Simulation summary

r²SCAN+U run on paramontroseite vanadium dioxide finished: density = 4.27 g/cm³, energy above competing phases = 55 meV/atom; vs measured: density 4 g/cm³ (paramontroseite, orthorhombic)
DFT-r2SCAN run on KSm3Cu8Si8 (space group P4/mmm) (remark: 4f moments left out) finished: net magnetic moment = 0.00 μB/atom
r²SCAN+D4 run on anti-CdCl2-type diyttrium carbide finished: density = 4.57 g/cm³, energy above competing phases = -63 meV/atom, states at Fermi level = 0.41 per eV per atom
DFT-r2SCAN run on arsenic(V) oxide (space group C2/c) finished: formation energy = -1.13 eV/atom; vs measured: As2O5 (P212121): formation enthalpy -921 kJ/mol (298 K)
DFT-r2SCAN run on Ba3GaN3 (space group C2/m), (0 0 1) slab finished: surface energy = 0.51 J/m2
DFT-r2SCAN run on Li2PtGa (space group P6_3/mmc), (0001) slab finished: surface energy = 0.47 J/m2
DFT-r2SCAN run on alphaII-vanadyl phosphate finished: bulk modulus = 45 GPa
DFT-r2SCAN run on Fe2AsSe3 (space group P2_1/c) finished: density = 7.20 g/cm³, energy above competing phases = 93 meV/atom, cohesive energy = 3.55 eV/atom